Task: estimate the LDA result for rhombohedral CdCs2SeSO6 (R3m) (under 3 GPa pressure).
Answer: mean atomic volume 16 A^3/atom

Task: estimate the GGA-PBE result for tetragonal NiPtFeCr (P4mm) (keeping the MoFePtNi lattice).
Answer: net magnetic moment μ 1.0 μ_B/atom

Q: What does PET-OMat-S (machine-learned potential) give for V2WTi (Fm-3m) (on the lattice of V2WMo)?
A: The Hill shear modulus is 33.84 GPa, the Hill-averaged Young's modulus is 95.73 GPa, the elastic tensor component C11 is 249.4 GPa, the elastic tensor component C12 is 154.9 GPa, the elastic tensor component C44 is 27.01 GPa and the νH is 0.414.

Task: estimate the MACE-MPA-0 (machine-learned potential) result for monoclinic AgW3 (P2/m) (under 2.5 GPa pressure).
Answer: mean atomic volume 16 A^3/atom

Q: What does GGA-PBE give for SnGe3Te4 (Cmmm)?
A: The a is 8.633 Å, the unit-cell parameter b is 12.20 Å, the unit-cell edge length c is 4.305 Å, the volumetric mass density is 6.205 g/cm³ and the average nearest-neighbor distance is 3.013 Å.

Task: estimate the PBE+D3(BJ) result for rhombohedral ordered In0.5Ga0.5Se0.5Te0.5 (R3m).
Answer: lowest zone-center optical phonon frequency (negative if imaginary) 41.90 cm^-1

Q: What does GGA-PBE give for orthorhombic NiAgP (Pnma)?
A: The density of electronic states g(E) within roughly 0.4 eV on either side of the Fermi level is 0.493 states/eV per atom.

Task: estimate the r2SCAN+D3(BJ)-ATM result for rhombohedral In7PAs6 (R3) (biaxially strained by +3% in the (11-20) plane).
Answer: mean atomic volume 29 A^3/atom

Q: What does GGA-PBE give for hexagonal Fe4TaHf (P6_3mc) (biaxially strained by -1.5% in the (0001) plane) (remark: doubtful)?
A: The net magnetic moment μ is 0.8 μ_B/atom.

Task: estimate the GGA-PBE result for monoclinic ordered LiPTe1.5S1.5 (Cm).
Answer: ⟨d⟩ from the Li site to its 4 NNs 2.720 Å

Task: estimate the PET-OMat-S (machine-learned potential) result for orthorhombic TiWO4 (Cmmm) (remark: doubtful: it relaxed to a cell whose proportions differ from the given one's by over 8%).
Answer: mean atomic volume 12 A^3/atom

Task: estimate the PET-OMat-S (machine-learned potential) result for PbGeSeTe (P4/mmm).
Answer: elastic tensor component C44 12.73 GPa, νH 0.282, polycrystalline longitudinal elastic wave velocity vl 3.367 km s⁻¹, transverse elastic wave velocity in the polycrystal 1.856 km s⁻¹ and Debye characteristic temperature from elastic data 198.9 K